Calculated properties

Al₃FeRu₄ in P4/mmm, -2.25% uniaxial strain along [001] by PBEsol+DMFT => long-time d-shell moment in the paramagnet (maximum over sites) 2.302 μB, maximum instantaneous local moment of a d shell 2.621 μB, QP mass enhancement 1.638
HfMo₄N₂Si in P-6m2 by PBEsol+DMFT => long-time d-shell moment in the paramagnet (maximum over sites) 0.187 μB, maximum instantaneous local moment of a d shell 1.779 μB, QP mass enhancement 1.124
BaNbS₃ in Pm-3m, +0.5% biaxial strain in the (001) plane by PBEsol+DMFT => long-time d-shell moment in the paramagnet (maximum over sites) 0.198 μB, maximum instantaneous local moment of a d shell 1.696 μB, QP mass enhancement 1.152
Co₂Rh in Fd-3m by PBEsol+DMFT => long-time d-shell moment in the paramagnet (maximum over sites) 0.883 μB, maximum instantaneous local moment of a d shell 1.651 μB, QP mass enhancement 2.118